D022 TiAl3 [I4/mmm], interstitial S | r²SCAN | binding energy for single-S insertion -1.83 eV | effective volume of one added sulfur atom 22.7 Å^3 | change in total magnetization of the cell upon insertion of one S atom 0.00 μB
W₃Ta [Immm, No. 71], interstitial sulfur atom (Sᵢ) | r²SCAN | binding energy for single-S insertion -3.84 eV | effective volume of one added sulfur atom 20.3 Å^3 | change in total magnetization of the cell upon insertion of one S atom 0.00 μB
CuPd₃Ca₄ [Pmm2, No. 25], interstitial sulfur atom (Sᵢ) | r²SCAN (remark: with one Cu atom pushed out of its site, with the framework broken) | binding energy for single-S insertion 2.27 eV
ZrNi2Si2 [I4/mmm], interstitial S | r²SCAN | binding energy for single-S insertion -3.02 eV | effective volume of one added sulfur atom 19.4 Å^3 | change in total magnetization of the cell upon insertion of one S atom 0.00 μB
Pt₆Ca₂Ge [C2/m, No. 12], interstitial sulfur atom (Sᵢ) | r²SCAN | binding energy for single-S insertion -0.45 eV | effective volume of one added sulfur atom 21.4 Å^3 | change in total magnetization of the cell upon insertion of one S atom 0.00 μB
SnNbTi₂ [Cmcm, No. 63], interstitial sulfur atom (Sᵢ) | r²SCAN | binding energy for single-S insertion 0.95 eV | effective volume of one added sulfur atom 18.6 Å^3 | change in total magnetization of the cell upon insertion of one S atom 0.00 μB
ZnCd₂Hg₂Te₅ [I4̄m2, No. 119], interstitial sulfur atom (Sᵢ) | r²SCAN+rVV10 | binding energy for single-S insertion -0.77 eV | effective volume of one added sulfur atom 15.7 Å^3 | change in total magnetization of the cell upon insertion of one S atom 0.00 μB
Co3Ni2 [R-3m], interstitial S | r²SCAN | binding energy for single-S insertion -1.89 eV | effective volume of one added sulfur atom 18.8 Å^3 | change in total magnetization of the cell upon insertion of one S atom -1.29 μB
InNi₄Er [F4̄3m, No. 216], interstitial sulfur atom (Sᵢ) | r²SCAN (remark: with the framework broken) | binding energy for single-S insertion -1.05 eV
Y4Si3 [I-43d], interstitial S | r²SCAN (remark: with one Si atom pushed out of its site, with the framework broken) | binding energy for single-S insertion 0.68 eV
monoclinic Nb₆C₅, interstitial sulfur atom (Sᵢ) | r²SCAN | binding energy for single-S insertion -0.67 eV | effective volume of one added sulfur atom 13.0 Å^3 | change in total magnetization of the cell upon insertion of one S atom 0.00 μB
L12 scandium trialuminide [Pm3̄m, No. 221], interstitial sulfur atom (Sᵢ) | r²SCAN (remark: with the framework broken) | binding energy for single-S insertion -2.07 eV
TaTi₅C₅ [C2/m, No. 12], interstitial sulfur atom (Sᵢ) | r²SCAN | binding energy for single-S insertion 1.87 eV | effective volume of one added sulfur atom 9.0 Å^3 | change in total magnetization of the cell upon insertion of one S atom 0.00 μB
W₅Ta₃ [Im3̄m, No. 229], interstitial sulfur atom (Sᵢ) | r²SCAN | binding energy for single-S insertion -2.77 eV | effective volume of one added sulfur atom 19.5 Å^3 | change in total magnetization of the cell upon insertion of one S atom 0.00 μB
ZrSc₂N₃ [Immm, No. 71], interstitial sulfur atom (Sᵢ) | r²SCAN (remark: with one N atom pushed out of its site, with the framework broken) | binding energy for single-S insertion -5.14 eV
D03 CoFe₃ [Fm3̄m, No. 225], interstitial sulfur atom (Sᵢ) | r²SCAN (remark: sensitive to the k-mesh) | binding energy for single-S insertion -2.82 eV
Ta3Ge [I-4], interstitial S | r²SCAN (remark: for that concentration alone) | binding energy for single-S insertion -0.91 eV
ZrGe2 [Cmcm], interstitial S | r²SCAN (remark: sensitive to the k-mesh, with the framework broken) | binding energy for single-S insertion -3.11 eV
NaMg4P3 [R-3m], interstitial S | r²SCAN | binding energy for single-S insertion 0.02 eV | effective volume of one added sulfur atom 35.7 Å^3 | change in total magnetization of the cell upon insertion of one S atom 0.00 μB
Hf2AuN [P63/mmc], interstitial S | r²SCAN (remark: with the framework broken) | binding energy for single-S insertion -0.41 eV